DFT results

r²SCAN+rVV10 predicts that PaLiNaI6 [#163] has a calculated least direct gap of 1.18 eV and a calculated band gap with spin-orbit coupling of 0.94 eV.
r²SCAN+U gives TiK2F5 [#62] a calculated least direct gap of 1.97 eV.
HSE06 gives RhLiP4O12 [#15] a calculated least direct gap of 3.81 eV and a calculated band gap with spin-orbit coupling of 3.76 eV.
HSE06 predicts that Li2PbPaBr8 [P-1] has a calculated least direct gap of 3.22 eV.